Calculated properties

ZrPt2Se4Te2 (P3m1) by vdW-DF3-opt2 -> density of states N(E) averaged over approximately E_F ± 0.4 eV 0.280 states/eV per atom
Ti2Pd2Sn(0001) (No. 166), slab thickness = 14.2 Å by r²SCAN+D3(BJ)-ATM -> density of states N(E) averaged over approximately E_F ± 0.2 eV 0.546 states/eV per atom, spin polarisation in the vicinity of the Fermi level 48.88 %, maximum site-projected spin moment 0.898 μB
KTmS2(11-20) (No. 166), slab thickness = 6.0 Å by DFT-PBEsol -> magnetic moment per atom 0.50 μB/atom
Sr2Bi2O5 (P21/m), Zn substituting for Bi (site 2 of 2), 1 in 8 by DFT-HSE06 -> substitution energy 1.49 eV
Al3Ga5P2Sb6 (No. 6) by PET-OMat-S (machine-learned potential) -> bulk modulus K 51 GPa
Y2InP (No. 166), neutral yttrium on the indium site, simulation box of 28 atoms by WC -> density of states N(E) averaged over approximately E_F ± 0.4 eV 0.647 states/eV per atom
Mg2BiN (R-3m), (11-20) surface, 9.9 Å film by PET-MAD-S 1.6 (machine-learned potential) -> γ_surf 1.04 J m-2
CaMgY2Au4 (No. 166) by vdW-DF2 -> density of states N(E) averaged over approximately E_F ± 0.4 eV 0.572 states/eV per atom
permingeatite (Cu3SbSe4), iridium incorporated on the antimony sublattice, on 1 of 4 sublattice sites by DFT-r2SCAN -> substitution energy 0.72 eV
ReSi5N8 (P1), far pair by r²SCAN+rVV10 -> net spin magnetisation per cell 2 μB, maximum site-projected spin moment 0.489 μB
La2SnSe5(100) (No. 55), slab thickness = 8.1 Å by DFT-PBEsol -> ionization energy 5.79 eV
YRuIrSi2 (No. 119) by MACE-MPA-0 (machine-learned potential) -> arithmetic mean of the Voigt and Reuss shear moduli 79.88 GPa, Young's modulus E in the Hill approximation 205.2 GPa, C11 265.3 GPa, C12 118.3 GPa, C13 97.70 GPa, C33 272.8 GPa
IrNi5Zn4(110) (No. 123), slab thickness = 3.7 Å by DFT-PBEsol -> density of states N(E) averaged over approximately E_F ± 0.2 eV 0.964 states/eV per atom
tetragonal Cu2CdGeSe4, aluminum incorporated on the germanium sublattice, on 1 of 4 sublattice sites by PET-MAD-S 1.6 (machine-learned potential) -> substitution energy -1.78 eV
LaRhNiSnSb (P4/nmm) by SevenNet-l3i5 (machine-learned potential) -> minimum optical phonon frequency ω_min at the Γ point (imaginary modes negative) 53.51 1/cm
NbCo2Al3 (No. 123), neutral cobalt vacancy, 24-atom host supercell, chemical potentials taken from the elemental phases by MACE-MPA-0 (machine-learned potential) -> formation energy 1.15 eV